First-principles data

[r2SCAN meta-GGA] TaTi₂C₂ in C2/c, monoclinic, Au as a dilute alloying solute: dilute heat of solution of Au = 3.38 eV, dissolution energy of gold at saturation = 4.27 eV, change in crystal volume on incorporating a single gold impurity = -0.2 Å³
[GGA-PBEsol] YHfN2 in R-3m, dilute Au solute: dilute heat of solution of Au = 2.94 eV, dissolution energy of gold at saturation = 3.00 eV, change in crystal volume on incorporating a single gold impurity = 1.7 Å³